First-principles data

Task: estimate the r2SCAN on PBEsol geometries result for a random distribution of Si on the W sublattice of W2N (I4_1/amd) (defect-to-lattice-site ratio 12.0:100, corresponding to 18% of the tungsten positions) (remark: many defects may have changed form on relaxing; not fully relaxed).
Answer: rough proportion of the projected density of states (PDOS) at the Fermi energy due to tungsten 90 %, rough proportion of the projected density of states (PDOS) at the Fermi energy due to nitrogen 7 % and rough proportion of the projected density of states (PDOS) at the Fermi energy due to silicon 3 %

Task: estimate the r2SCAN on PBEsol geometries result for a random distribution of Al on the Ru sublattice of RuAl (Pm-3m) (defect-to-lattice-site ratio 2.8:100, corresponding to 6% of the ruthenium positions).
Answer: rough proportion of the projected density of states (PDOS) at the Fermi energy due to ruthenium 100 % and rough proportion of the projected density of states (PDOS) at the Fermi energy due to aluminum 0.0 %

Q: What does r2SCAN on PBEsol geometries give for randomly placed Cu vacancies in CuAl (C2/m) (12.0 per 100 lattice sites, or 24% of the Cu sites)?
A: The rough proportion of the projected density of states (PDOS) at the Fermi energy due to aluminum is 34 % and the rough proportion of the projected density of states (PDOS) at the Fermi energy due to copper is 66 %.

Q: What does r2SCAN on PBEsol geometries give for randomly placed Ni vacancies in Ni3Si (Pm-3m) (5.8 per 100 lattice sites, or 8% of the Ni sites)?
A: The rough proportion of the projected density of states (PDOS) at the Fermi energy due to silicon is 1 % and the rough proportion of the projected density of states (PDOS) at the Fermi energy due to nickel is 99 %.

Task: estimate the r2SCAN on PBEsol geometries result for antisite disorder in TiAl (P4/mmm) (long-range order parameter 0.75, where 1 is ordered and 0 random).
Answer: rough proportion of the projected density of states (PDOS) at the Fermi energy due to titanium 97 % and rough proportion of the projected density of states (PDOS) at the Fermi energy due to aluminum 3 %

Task: estimate the r2SCAN on PBEsol geometries result for anti-site disordering in Al3V (I4/mmm) (D0₂₂ structure, long-range order parameter S = 0.00, with 1 for perfect order and 0 for a random alloy) (remark: run without spin, though such a defect may be magnetic; a cell changed shape, which a film might not allow).
Answer: rough proportion of the projected density of states (PDOS) at the Fermi energy due to aluminum 15 % and rough proportion of the projected density of states (PDOS) at the Fermi energy due to vanadium 85 %

Q: What does r2SCAN on PBEsol geometries give for a random distribution of Al on the Ti sublattice of Al2Ti (Cmmm) (defect-to-lattice-site ratio 6.2:100, corresponding to 19% of the titanium positions)?
A: The rough proportion of the projected density of states (PDOS) at the Fermi energy due to titanium is 85 % and the rough proportion of the projected density of states (PDOS) at the Fermi energy due to aluminum is 15 %.

Task: estimate the r2SCAN on PBEsol geometries result for a random distribution of Ti on the Si sublattice of TiSi2 (Cmcm) (defect-to-lattice-site ratio 6.1:100, corresponding to 9% of the silicon positions).
Answer: rough proportion of the projected density of states (PDOS) at the Fermi energy due to titanium 89 % and rough proportion of the projected density of states (PDOS) at the Fermi energy due to silicon 11 %

Q: What does r2SCAN on PBEsol geometries give for randomly placed Ta vacancies in Ta2N (P-3m1) (12.1 per 100 lattice sites, or 18% of the Ta sites)?
A: The rough proportion of the projected density of states (PDOS) at the Fermi energy due to tantalum is 92 % and the rough proportion of the projected density of states (PDOS) at the Fermi energy due to nitrogen is 8 %.

Task: estimate the r2SCAN on PBEsol geometries result for a random distribution of O on the C sublattice of TiC (Fm-3m) (defect-to-lattice-site ratio 12.0:100, corresponding to 24% of the carbon positions).
Answer: rough proportion of the projected density of states (PDOS) at the Fermi energy due to titanium 88 %, rough proportion of the projected density of states (PDOS) at the Fermi energy due to carbon 8 % and rough proportion of the projected density of states (PDOS) at the Fermi energy due to oxygen 4 %

Task: estimate the r2SCAN on PBEsol geometries result for randomly placed interstitial H atoms in MoSi2 (I4/mmm) (12.2 per 100 lattice sites).
Answer: rough proportion of the projected density of states (PDOS) at the Fermi energy due to molybdenum 71 %, rough proportion of the projected density of states (PDOS) at the Fermi energy due to silicon 29 % and rough proportion of the projected density of states (PDOS) at the Fermi energy due to hydrogen 0.0 %

Q: What does r2SCAN on PBEsol geometries give for a random distribution of Ir on the Al sublattice of Al3Ir (P6_3/mmc) (defect-to-lattice-site ratio 6.2:100, corresponding to 8% of the aluminum positions) (remark: the perfect host distorts too; many defects may have changed form on relaxing)?
A: The rough proportion of the projected density of states (PDOS) at the Fermi energy due to aluminum is 17 % and the rough proportion of the projected density of states (PDOS) at the Fermi energy due to iridium is 82 %.